Computed values

According to TM, TlPbCsCl6 [P312] has an electron band mass of 1.71 m_e.
According to r2SCAN, silicon-site cadmium (Cd_Si) in zircon-type HfSiO4 (1 out of 6) has a calculated largest gap near EF of 3.723 eV and a calculated energy gap between occupied and unoccupied states of 1.049 eV. Experiment gives undoped HfSiO4 (amorphous) a band gap of 6.0 eV.